Calculated properties

Formula	Theory	Remark	Reaction entropy at 298 K and 1 bar [J/(mol K)]	Zero-point contribution to the reaction enthalpy [kJ/mol]
vapor-phase ligand metathesis of RhF6 with SiH(CH3)3 giving RhHF5 and SiF(CH3)3	ωB97X-D3(BJ)	a species has a lower, rearranged form	42.4	-3.3